Calculated properties

magnesium gallium selenide (MgGa₂Se₄) in Fd-3m, #227 was studied in AM05 (remark: without LO-TO splitting), where its maximum zone-center phonon frequency (no LO-TO splitting) equals 279 1/cm.
Cs₂PbSb₂ in Ibam, #72 was studied in PBEsol (remark: doubtful: the gap is so narrow that the bands may be inverted), where its conduction-band effective mass equals 1.10 m_0.
HfZr₂CN₂ in I4mm, #107 was studied in rMS-RPBEl (remark: doubtful: it includes the strain energy of another functional's geometry), where its heat of formation equals -1.4 eV/atom.
Sr2CuO3 in Immm (-2% biaxial strain in the (010) plane) was studied in r2SCAN (remark: without LO-TO splitting), where its maximum zone-center phonon frequency (no LO-TO splitting) equals 530 1/cm.
Within DSH, Ca2GeSe3 in P-3m1 is found to have a calculated band-gap energy of 2.4 eV.
Within r2SCAN, Tl₂HfBr₂I₄ in C2/m, #12 (remark: without LO-TO splitting) is found to have a maximum zone-center phonon frequency (no LO-TO splitting) of 199 1/cm.
Within r2SCAN, hafnium disulphide (HfS₂) in P2₁/c, #14 is found to have a theoretical density of 6.641 g/cm3, a ⟨d_NN⟩ of 2.536 Å, a lattice constant a of 6.101 Å, a b of 6.361 Å, a lattice parameter c of 6.337 Å and a lattice parameter β (conventional cell) of 99.36 °. Experimentally, HfS2 (hexagonal, P-3m1) has a density of 6.03 g/cm³ (theoretical density).
Within HSE12s, Co3Ag2Ni3 in P3m1 (remark: doubtful: the cell isn't fully relaxed) is found to have a volume of 14 Å^3/atom.
LaPtZn in P-6m2 was studied in PBEsol, where its electronic density of states near the Fermi level (within about 0.2 eV) equals 0.634 states/eV per atom, its average v_F equals 4.724 10⁵ m/s, its Voigt–Reuss–Hill shear modulus equals 14.11 GPa, its Hill Young's modulus E_H equals 40.28 GPa, its elastic stiffness coefficient c11 equals 138.6 GPa and its elastic stiffness coefficient c12 equals 128.0 GPa.
Within MS2, NiRh₂ in Immm, #71 (remark: doubtful: it includes the strain energy of another functional's geometry) is found to have a heat of formation of 0.1 eV/atom.
ordered WOI₂.₅Br₁.₅ in P1, #1 was studied in MVS, where its conduction-band effective mass equals 0.50 m_0.
CoAgTe₄ in P2/m, #10 was studied in LDA, where its heat of formation equals -0.1 eV/atom.